Compound	Space group	System	Method	Electron deformation potential [eV]
CdBeSe2	I-42d, tetragonal	temperature: 600, bands: hse06, carriers: electrons, doping: 19	strained cells' levels (r2SCAN, without spin-orbit coupling)	4.9
LiCuIn2Se4	I-4	-	strained cells' levels (r2SCAN, without spin-orbit coupling)	3.5
Ag2GaBS4	I-4, tetragonal	-	strained cells' levels (r2SCAN, without spin-orbit coupling)	6.8
KCaBiCl6	P2_1, monoclinic	temperature: 900, bands: hse06, carriers: electrons, doping: 19	strained cells' levels (r2SCAN, without spin-orbit coupling)	1.5
scheelite calcium tungsten oxide	-	-	strained cells' levels (r2SCAN, without spin-orbit coupling)	1.1
Ag2CdSiSeS3	Cm, monoclinic	-	strained cells' levels (r2SCAN, without spin-orbit coupling)	5.3
LiGaSi	F-43m, cubic	-	strained cells' levels (r2SCAN, without spin-orbit coupling)	3.5
Bi3ScO6	R-3	-	strained cells' levels (r2SCAN, without spin-orbit coupling)	1.3
Zn4Se3S	I-42m, tetragonal	temperature: 900, bands: hse06, carriers: electrons, doping: 19	strained cells' levels (r2SCAN, without spin-orbit coupling)	6.6
kesterite Ag2ZnGeS4	I-4, tetragonal	-	strained cells' levels (r2SCAN, without spin-orbit coupling)	5.5
Ba3CeS7	Imm2, orthorhombic	-	strained cells' levels (r2SCAN, without spin-orbit coupling)	0.6
La(CN2)Br	P21/m	-	strained cells' levels (r2SCAN, without spin-orbit coupling)	1.8
lithium borocarbide	P6_3/mmc, hexagonal	-	strained cells' levels (r2SCAN, without spin-orbit coupling)	2.3
La3CuSnSe7	P6_3, hexagonal	-	strained cells' levels (r2SCAN, without spin-orbit coupling)	1.7
BaYCuTe3	Cmcm, orthorhombic	-	strained cells' levels (r2SCAN, without spin-orbit coupling)	1.7
Sr2La2O5	Cmce	-	strained cells' levels (r2SCAN, without spin-orbit coupling)	1.9
Cs2Sb4S7	C2/c, monoclinic	-	strained cells' levels (r2SCAN, without spin-orbit coupling)	3.1
Ga4GeSb2Te	I-42m, tetragonal	-	strained cells' levels (r2SCAN, without spin-orbit coupling)	5.4
YSc2N3	P-3m1, trigonal	-	strained cells' levels (r2SCAN, without spin-orbit coupling)	4.9
MgCdSn2As4	I-4	-	strained cells' levels (r2SCAN, without spin-orbit coupling)	5.0
CdAlSbSe	R3m, rhombohedral	-	strained cells' levels (r2SCAN, without spin-orbit coupling)	3.4
Cu2InAlSe2S2	C2, monoclinic	-	strained cells' levels (r2SCAN, without spin-orbit coupling)	5.3
Ca3(BO3)P	P63/mmc	-	strained cells' levels (r2SCAN, without spin-orbit coupling)	2.7
Ag2MgGeTe4	I-4, tetragonal	temperature: 900, bands: hse06, carriers: electrons, doping: 19	strained cells' levels (r2SCAN, without spin-orbit coupling)	3.2